Calculations on AlH2(dmap) adsorbed on Al-terminated NiAl(100) (dmap: 1-dimethylamino-2-propoxide) with RPBE//rev-vdW-DF2 (remark: the same calculation in rev-vdW-DF2 missed its lab check on binding energies) yield a ΔG_ads (harmonic approximation, 200 °C, 10 Pa) of -0.51 eV, a ΔG_ads (harmonic approximation, 300 °C, 10 Pa) of -0.21 eV and a ΔG_ads (harmonic approximation, 400 °C, 10 Pa) of 0.09 eV.
Calculations on the Ge_Zr–F_i center in monoclinic zirconia (#14) (charge 0, spin 1/2, about C1 symmetry, nucleus: Zr with 8 O at 2.05 to 2.38 Å, 2.23 Å from the atom with the most spin) with HSE (remark: a lower, rearranged state exists; the isotropic part is numerically unsure by about 3 MHz; the isotropic part lacks core polarization) yield a zirconium-91 principal hyperfine coupling (smallest in magnitude) of 12.7 MHz, an A(⁹¹Zr) principal value (middle in magnitude) of 13.2 MHz and a ⁹¹Zr hyperfine interaction tensor eigenvalue of greatest magnitude of 14.2 MHz.
Calculations on a Ga atom (bonded to 4 O at 1.82 to 1.89 Å) (the higher in coupling of 2 such) in amorphous mixed oxide of indium, gallium and zinc in the atomic proportions 1:4:1 (defect-free, quenched sample 3) with r2SCAN with semicore states (remark: such values missed their lab check; a learned potential made the glass) yield a C_Q(⁷¹Ga) of 23.4 MHz.
With rev-vdW-DF2//r2SCAN+rVV10, we obtain for the etch step (*N)TiF3 + HCl(g) → *NH + TiClF3(g) (HCl breaking the last Ti-N back bond; once the site has reacted with 2 HF; Ti in place of the reacting Si atom; the site also has a dative bond to *NH; the site also has a dative bond to *NH2) on NH2/NH-terminated β-Si3N4(0001) (6.0 NH2/nm², 6.0 NH/nm²) (1.50 nm² cell) (remark: r2SCAN+rVV10 missed its lab check on barriers; a higher saddle may lie on the way; a lower path may exist; a proton is already shared or passed in the adsorbed state; the reference surface relaxed to a lower form) an E_act (adsorbed reactants → TS) of 3.97 eV.
Calculations on gaseous Ti(NCO)(NMe2)3⁺ (doublet, cation of: tris(dimethylamido)(isocyanato)titanium) with ωB97X-D3(BJ) yield a Hirshfeld charge of the titanium atom of 0.59 e, a summed Hirshfeld atomic charges of the N-bound NCO ligand of -0.21 e, a lowest Hirshfeld charge on a single dimethylamido ligand of 0.09 e, a highest Hirshfeld charge on an NMe2 ligand of 0.41 e, a Hirshfeld atomic spin population of titanium of -0.06 and a spin population on the N-bound cyanate ligand (Hirshfeld) of 0.01.
With r2SCAN+rVV10, we obtain for a C atom (in C5H5Mn; bonded to H, 2 C and Mn; one of 5 alike) of the adsorbed product of the step Si-H* + MnCp2 → Si-Mn(C5H5)* + CpH on Si(100)-(2×1):H with H–Si–Si–H dimers (coverage 0.85 per nm²) (remark: the product may have lower forms) a C-H bond distance of 1.08 Å, a bonded C–C distance of 1.42 Å, a C-Mn bond distance of 2.31 Å and a Δz above the uppermost heavy atom of the adsorbate-free surface of 3.9 Å.
With r2SCAN + one-dimensional multiphonon theory with HSE06 coupling, we obtain for the O_C–Sc_Si center in 4H-silicon carbide (on the hexagonal site of C and the quasi-cubic site of Si, net spin 0 μB at charge +1 and 1 μB at charge 0) (remark: such values missed their lab check badly, and real capture can be far faster) a σp(T = 300 K) for direct multiphonon capture of a hole at a defect of charge 0 of 1.2e-19 cm².
Calculations on a W atom (bonded to 5 S at 2.37 to 2.42 Å; 2.4 Å from the defect's centre; 3.0 Å into the monolayer WS2 from the other interface) at an S vacancy (charge -1; spin moment 1 μB; 1.5 Å into the monolayer WS2 from the interface) in a stack of non-crystalline HfO2 on top of a single WS2 monolayer with PBEsol ΔSCF on HSE06+D3(BJ) geometries (remark: atoms' shifts narrowly missed their lab check; one small model of the interface; the mean of any spin-split line) yield a W 4f core-level shift relative to the same atom in the defect-free structure of -0.79 eV.
With r2SCAN+rVV10, we obtain for ZrCl4 on Ge(111) terminated by one H atom per surface Ge atom (coverage 0.80 per nm², intact) (remark: not checked against measurements) an adsorption energy E_ads (negative = exothermic) of -0.43 eV.
Calculations on Al-Ta co-doped m-Hf0.5Zr0.5O2 (P21/c), 6.25 cat% Al and 6.25 cat% Ta (clamped to the polar phase's (001) plane at 0% biaxial strain, in its own lowest orientation, one quasi-random Hf14Zr14Al2Ta2O64 cell) with r²SCAN (remark: not checked against measurements) yield a relative energy (polar Pca2_1 film = 0) of -33.2 meV per formula unit.
With LAK on r2SCAN geometries, we obtain for a Ga atom (neighbours O at 1.92, 1.95, 2.06 and 2.09 Å; H at 1.54 Å; nearest metal Ga at 3.02 Å; 1.54 Å from the defect) at an O vacancy holding one H (charge -1; as H on metal; the missing O was bonded to 3 Ga; nearest metals Ga at 1.6 Å, Ga at 1.7 Å, Ga at 2.1 Å, Ga at 3.2 Å and Ga at 3.6 Å) in a-Ga-Zn-O (cation ratio Ga:Zn = 5:1) (remark: such values missed their lab check; a learned potential made the glass; metals trap two of the electrons; the sign means little, as η is near 1) a C_Q(⁷¹Ga) of 22.0 MHz and an electric field gradient asymmetry parameter of 0.96.
Calculations on Cu on B's site in BN (F-43m) (charge -1, 1 unpaired electron, no free-carrier scattering, 1e20 defects/cm³) with r2SCAN + T-matrix and Boltzmann transport (remark: this method missed its lab check on dopants that give free carriers; the defect's scattering is probably a little low; leaves out scattering by the defect's spin or reorientation; rough, as its electronic state depends on the k-points; the force constants are rough) yield a lattice thermal conductivity (LTC) at T = 200 K of 403 W m⁻¹ K⁻¹, a lattice thermal conductivity (LTC) at T = 400 K of 244 W m⁻¹ K⁻¹ and a lattice thermal conductivity (LTC) at T = 600 K of 216 W m⁻¹ K⁻¹.
Calculations on a free-standing 1.32 nm diameter [100] nanowire of ZrSi2 (Cmcm) (30 atoms per repeat, as Zr10Si20) with r²SCAN (remark: partly reconstructed from the ideal cut) yield an electronic density of states at the Fermi energy, N(EF) of 0.384 states/(eV atom).
With rev-vdW-DF2, we obtain for the reaction Al(CH3CH(CH2)CH3)2* + RuF5* → Al(CH3CH(CH2)CH3)2F* + RuF4* on Al/Ru-terminated RuAl(110) (remark: this method missed its lab check; a lower minimum lies just before the saddle) an activation barrier with respect to the separately adsorbed reactants of 0.29 eV.
Calculations on the band of the in-plane vibration of H bonded to three Ir (the lower in wavenumber of 2 such; one mode per cell) at the reacting site before the step SiH3* → SiH2* + H* (earlier: SiH4 dissociates at its bond to H) on clean Ir(111) (1.0 nm² cell) with r2SCAN+rVV10 (remark: not checked against measurements; one H had left the Si atom beforehand, which the equation doesn't show) yield an IIR per cell (E ⊥ surface) of 0.1 km/mol.
Calculations on ligand loss from adsorbed Al(N(CH3)2)3Cl to adsorbed Al(N(CH3)2)2Cl plus adsorbed N(CH3)2 on D0₂₃ ZrAl3(110) with Al termination with harmonic transition-state theory on optB88-vdW//rev-vdW-DF2 (remark: the same calculation in rev-vdW-DF2 missed its lab check on barriers) yield a 200 °C forward rate constant, log10(k/s⁻¹) of 9.2, a 300 °C forward rate constant, log10(k/s⁻¹) of 9.9, a 400 °C forward rate constant, log10(k/s⁻¹) of 10.3 and a log10 of the reverse rate constant in s⁻¹ at 300 °C, per site at unit coverages of -0.8.
Calculations on the first transition state in the aqueous cleavage of the Si-Si bond of SiH2-SiH2 in the ring SiH2(SiH2)4 (a cluster model of amorphous silicon) by water (3 further explicit waters, in pure water, direct path with no adduct; at this point: Si-O forms, Si-Si breaks and 2 H transfers) with B3LYP-D4/C-PCM yield a length of the Si–Si bond to the leaving group of 3.004 Å, an imaginary-mode frequency νi (magnitude) of 507 cm^-1, a Si···O distance for the bond being formed of 1.754 Å and an angle of the bond being formed to the leaving-group bond of 177 deg.
With r2SCAN molecular dynamics, we obtain for a recoiling Ga atom in gallium antimonide (#216) (bonded to 4 Sb, 144-atom cell at 0 K, kicked along [-1 0.15 0.55], 46° from pointing at a bonded neighbour, on a line that passes 1.2 Å from the Sb atom 4.9 Å ahead) a highest kinetic energy reached by any atom except the primary knock-on atom after a recoil of 20.6 eV of 8.1 eV, a highest kinetic energy reached by any atom except the primary knock-on atom after a recoil of 22.6 eV of 9.6 eV, a highest kinetic energy reached by any atom except the primary knock-on atom after a recoil of 24.8 eV of 11.4 eV, a highest kinetic energy reached by any atom except the primary knock-on atom after a recoil of 27.1 eV of 13.2 eV and a highest kinetic energy reached by any atom except the primary knock-on atom after a recoil of 29.7 eV of 15.3 eV.
Calculations on W(CO)6/fluorinated rutile-SnO2(110) (F_t 4.7 nm⁻², F_br 4.7 nm⁻²) (coverage 0.78 per nm², intact) with r2SCAN+rVV10 (remark: not checked against measurements; the gap nearly closes, so it's sensitive to the cell and method; depends on the slab's thickness) yield an adsorption energy E_ads (negative = exothermic) of -0.74 eV.
With DD-r2SCAN, we obtain for the Cl_O–Cl_O center in cuprous oxide (#224) (in its lowest form at each charge) (remark: the supercell may bias an open shell's anisotropy; not checked against measurements) a biaxial strain coefficient of the defect formation energy ((001) plane, tensile positive), lowest value over all orientations, charge state -1, Fermi energy at the valence-band edge of -4 meV/%, a biaxial strain coefficient of the defect formation energy ((001) plane, tensile positive), highest value over all orientations, charge state -1, Fermi energy at the valence-band edge of 39 meV/%, a strain derivative of the defect formation energy for uniaxial stress along [110] (tensile strain positive), charge state -1, EF at the VBM, minimum over defect orientations of -42 meV/% and an upper limit over orientations of the formation energy vs. tensile strain slope, uniaxial stress along [110], charge -1, Fermi energy at the valence band edge of 64 meV/%.
Calculations on beryllium diffusing interstitially in tantalum diboride (#191) with PBEsol on r2SCAN geometries (remark: not checked against measurements) yield an Em (3D) of 1.98 eV, a formation energy of the highest transition state for Be migration, referenced to bulk Be of 6.97 eV, a relative energy of the true interstitial configuration, referenced to the most stable configuration with the atom on a host site of 1.44 eV and an Em for the direct interstitial mechanism, solute never residing on a host site of 0.54 eV.
With a mean-field microkinetic model on RPBE//rev-vdW-DF2 (worse than guessing on published processes), we obtain for thermal ALD of Ni on Ni(111) from Ni(Me-amd)2, then O3, then H2 (doses: 10 Pa for 2 s then 100 Pa for 10 s then 100 Pa for 10 s, with 5 s purges, Me-amd: N,N'-dimethylacetamidinate) (remark: this model missed its lab check; the model has no sink for the precursor's carbon, so any that stays limits growth; no growth of Ni; that may be false, as this functional puts deposition too far uphill) a net growth per cycle of nickel at a deposition temperature of 100 °C of 0.00 atoms/nm², a net growth per cycle of nickel at a deposition temperature of 200 °C of 0.00 atoms/nm², a net growth per cycle of nickel at a deposition temperature of 300 °C of 0.00 atoms/nm² and a net growth per cycle of nickel at a deposition temperature of 400 °C of 0.00 atoms/nm².
Calculations on a La_Ca center in calcium fluoride (#225) (net spin 1 μB at charge 0 and 0 μB at charge -1, in a metastable form at charge 0) with r²SCAN (remark: such barriers missed their lab check, and real ones can be far lower) yield a ΔEb for electron capture, q = 0 (classical, from potential energy curves along the configuration coordinate) of 0.04 eV and a Marcus electron-capture barrier, q = 0 of 0.04 eV.
With ωB97M-V/C-PCM//B3LYP-D4, we obtain for the aqueous cleavage of the Zr-O bond of Zr(OH)3-OZr(OH)3 (a cluster model of ZrO2) by acid hydrolysis with H3O⁺ (3 further explicit waters, etchant at 1 mol/L, hydrolysis) (remark: this method missed its lab check; includes the metal's uptake of water; the metal may hold too few waters; forms with a further bridge, which can be much lower, were left out) a Gibbs free energy of the reactant complex relative to the separated reactants at 25 °C of -150.8 kJ/mol and a Gibbs energy of activation Δ‡G from separated reactants (zirconium–oxygen bond cleavage, T = 25 °C) of -91.9 kJ/mol.
With r²SCAN, we obtain for MgZnO2 (Pmc21) with Mo on 3.12% of the Mg sites (6.6×10²⁰ cm⁻³) (ordered alloy, periodic array of neutral dopants, at the undoped r2SCAN lattice, site symmetry 1, no spin-orbit coupling) (remark: not checked against measurements; another form is close in energy, and other methods may prefer it) a band velocity at EF normalised to the undoped value after correction for band folding by the dopant array of 0.95, a Fermi-surface spectral weight of the unfolded band of 94 %, a Mo-derived fraction of the band at the Fermi level EF of 4.8 % and a percentage contribution of the replaced atom to the undoped band at the Fermi level of 0.3 %.
With PBEsol ΔSCF on r2SCAN geometries, we obtain for the Ga_Mg–V_O center in magnesium oxide (#225) (charge +1, atom: Ga with 5 O at 2.13 to 2.22 Å, part of the defect) (remark: such values missed their lab check, which had only other elements) a ΔEB(Ga 2p) relative to Ga_Mg (q = +1) of -0.58 eV.
With r²SCAN, we obtain for an O atom (bonded to 2 Ga and 1 Zn; 3.20 Å from the defect) at interstitial H (charge -1; as a hydroxyl; nearest metals Zn at 2.4 Å, Zn at 2.4 Å, Zn at 2.7 Å, Zn at 2.9 Å and Ga at 3.3 Å) in a-Ga-Zn-O (cation ratio Ga:Zn = 1:2) (remark: not checked against measurements; a learned potential made the glass; metals trap two of the electrons, and in HSE06 such forms are almost never as stable as charge +1; includes a lasting rearrangement of the glass; without the cell's charged background, about 0.2 eV higher per unit of positive charge; with the core hole its sign may differ) an O 1s BE shift (initial state only) vs. mean O BE of the defect-free film of 0.09 eV and an initial-state oxygen 1s core-electron binding energy minus that of the same atom without the defect of 0.11 eV.
Calculations on Ir on Ga's site in zinc-blende GaP (F-43m) with r²SCAN (remark: this charge state isn't settled) yield a net atomic charge of Ir from Bader analysis, defect charge state -2 of -0.34 e.
Calculations on the band of the O-H stretch of hydrogen-bonded OH bonded to two Zn (the lower in wavenumber of 2 such; one mode per cell) at the reacting site after the step O-MoO2Cl* + H2O → O-MoO2(OH)* + HCl (earlier: MoO2Cl2 binds at O-H and loses Cl as HCl) on amorphous InGaZnO4 surface with 6.9 OH groups per nm² (1.2 nm² cell) with GGA-PBEsol (remark: such values missed their lab check in r2SCAN+rVV10; one small patch, and a learned potential made the glass; the product may have lower forms) yield a harmonic wavenumber of 3231 cm^-1.
Calculations on RP-phase Sr4Zr3O10 ((001) film at 0% biaxial strain, space group P21/c) with r2SCAN+rVV10 (remark: not checked against measurements; the Ruddlesden-Popper cell can't hold tilts that may lower it) yield an O contribution to the valence band maximum of 0.96, a fractional contribution of zirconium to the conduction band edge of 0.85, a fractional contribution of strontium to the conduction band edge of 0.09 and a fractional contribution of oxygen to the conduction band edge of 0.05.
With RPBE on rescaled r2SCAN geometries, we obtain for a C_i center in tantalum (#136) (under 1 bar each of CH4 and H2, if no compound forms) (remark: the same calculation in r2SCAN missed its lab check on heats of solution; beyond the dilute limit, so only a formal value) a common logarithm of the equilibrium C-to-host atom ratio in solid solution at 100 °C of 0.2, a common logarithm of the equilibrium C-to-host atom ratio in solid solution at 400 °C of 2.2 and a common logarithm of the equilibrium C-to-host atom ratio in solid solution at 800 °C of 3.4.
Calculations on the aqueous-phase reaction between H2O2 and SiF(OH)2(NHSiH3) forming SiH3(NH2) and SiF(OH)2(OOH) (undissociated molecules at 1 mol/L in pure water, no explicit solvent) with ωB97M-V/SMD//B3LYP-D4 (remark: checked against only a few measurements) yield a Gibbs free energy of reaction at 25 °C of -5.5 kJ/mol and an electronic reaction energy of -1.5 kJ/mol.